DFT results

| crystal | space group | case | theory | calculated Eg [eV] |
|---|---|---|---|---|
| Sn₄CuCo | P4/mmm | (101)-oriented surface, 7.2 Å thick | HSE12s | 0.00 |
| BeHg2Te3 | Cmc21 | - | HSE06 hybrid DFT | 1.19 |